First-principles data

compound & system & method & remark & energy (enthalpy) relative to AbbA BccB stacking [meV per unit cell] & interlayer spacing between the facing atomic planes [Å] \\
\hline
stack of two identically oriented InSe monolayers with a lateral offset midway between those of AbbA BccB and AbbA CaaC & P⊥ = 8 GPa, sites bottom → top, anions uppercase & optB86b-vdW & not checked against measurements; sensitive to the choice of valence shells & 114.71 & 2.487 \\